Computed values

| Formula | Space group | System | Method | Remark | Result |
|---|---|---|---|---|---|
| HfNbAu(100) surface | P4/nmm | 3.4 Å thick film | DFT-HSE06 | - | computed electronic band gap 0.00 eV |
| BiSb2GaTe6 | P1 | As substituting for Te (site 2 of 6), 1 in 18 | r2SCAN+rVV10 | doubtful: the cells may differ in a second way, such as a distortion that only some of them made, so their differences needn't come from the stated change | N(E) within ~0.4 eV of E_F 0.244 states/eV per atom |
| Rh5Cu | P4/mmm | (110) surface, 3.8 Å film | r2SCAN+rVV10+SOC | - | WF 5.22 eV |
| FrNiBr3 | P63/mmc | - | DFT-r2SCAN | - | a-axis lattice constant 7.684 Å; c-axis lattice parameter 6.287 Å |
| Ni2AuInSb | P3m1 | - | DFT-r2SCAN | - | N(E) within ~0.4 eV of E_F 0.419 states/eV per atom |
| In6P2As3Sb | P3m1 | neutral Sb-on-In antisite defect (site 3 of 6), 36-site supercell | DFT-r2SCAN | - | average outward movement of the atoms coordinating the defect site 0.010 Å; maximum atomic displacement in the host lattice 0.064 Å |
| ordered YSc0.5In0.5N2 | Pmm2 | neutral vacant Y site (site 2 of 2), 32-atom supercell, elemental reference states | DFT-PBEsol | doubtful | E_f 8.70 eV |
| tricopper silicide(0001) surface | P63/mmc | 8.1 Å thick film | HSEsol | - | computed electronic band gap 0.00 eV |
| Fe2Co3Ni2 | - | (100) surface slab, around 8 Å in thickness, indices relative to the ordered structure's axes, outermost Fe exchanged for Ru | N12 | - | computed electronic band gap 0.00 eV |
| InCuGa2O4 | C2/m | neutral Ga-on-Cu antisite, 32-atom cell, from the pure elements | TM | doubtful: it includes the strain energy of another functional's geometry | E_f -0.88 eV |
| ordered LiIn0.5Ga0.5Te2 | I-4 | neutral Ga-on-Li antisite defect (site 2 of 2), 40-site supercell | DFT-HSE06 | doubtful | computed largest eigenvalue gap in the neighborhood of the Fermi level 1.228 eV |
| La2Co2Ge2N(010) surface | C2/m | 3.9 Å thick film | PBEsol+DMFT | - | largest long-lived d-shell local moment in the paramagnetic state 0.404 Bohr magnetons; instantaneous d-shell moment (maximum over sites) 1.520 Bohr magnetons; ratio of the quasiparticle effective mass to the band mass 1.432 |